Simulation summary

Calculations on bismuthyl iodate [Pca2<sub>1</sub>, no. 29] with r2SCAN+D4 yield a theoretical density of 7.47 g/cc and a formation energy ΔE<sub>cp</sub> relative to the most competing phases of -41 meV/atom.
Calculations on MgInF<sub>5</sub> [C2/c, no. 15] with r²SCAN yield a formation enthalpy of -3.23 eV atom⁻¹.